Simulation summary

freestanding ZrO2 membrane with (-101) faces and 8 cation layers, derived from the monoclinic P21/c polymorph, with 1 × (3 O replaced by 2 N) on each face per 35 Å² cell; HSE06 on r2SCAN+rVV10 geometries (remark: not checked against measurements; the k-mesh can miss a band edge); E_vac − E_VBM averaged over both surfaces: 6.94 eV; electron affinity averaged over both surfaces: 2.17 eV; theoretical bandgap (counting any surface states): 4.76 eV
a free-standing (001) film of 6 cation layers cut from monoclinic (P21/c) HfO2, with 2 × (O replaced by NH) on each face per 26 Å² cell; one-shot HSE06 on r2SCAN+rVV10 orbitals and geometries (remark: not checked against measurements; sensitive to the arrangement of H; the k-mesh can miss a band edge); E_vac − E_VBM averaged over both surfaces: 6.11 eV; electron affinity averaged over both surfaces: 1.55 eV; theoretical bandgap (counting any surface states): 4.56 eV
freestanding Hf0.5Zr0.5O2 membrane with (001) faces and 6 cation layers, derived from the monoclinic P21/c polymorph, Hf and Zr in alternate planes, with 2 HCl taken up on each face per 27 Å² cell; r2SCAN+rVV10 (remark: not checked against measurements; sensitive to the arrangement of H; the k-mesh can miss a band edge); ionisation energy on the higher-vacuum-level side: 8.16 eV; IP (surface with the lower vacuum level): 7.99 eV; E_vac − E_CBM at the surface with the higher vacuum level: 4.67 eV; E_EA on the low-vacuum-level side of the slab: 4.51 eV; theoretical bandgap (counting any surface states): 3.49 eV